DFT results

RPBE run on Ag at the Σ11 (332)[11̄0] symmetric tilt grain boundary in bcc Mo, 1 solute atom per 0.93 nm² (remark: the same calculation in r2SCAN missed its lab check) finished: E_seg at the most favorable segregation site, relative to a substitutional site in bulk Mo (negative if bound) = -0.86 eV